Computed values

WTaCN (P3m1) was studied in DFT (LDA), where its calculated bandgap energy equals 0.00 eV. ScKC2O6 (R-3) (in the KTlC2O6 lattice) was studied in HSE06+BSE, where its lowest direct exciton binding energy equals 2.210 eV, its lowest optically allowed excitonic transition energy equals 4.494 eV, its optical absorption threshold at 10 per micron equals 4.429 eV, its reflectance at 589 nm equals 7.276 % and its real refractive index (589 nm) equals 1.739.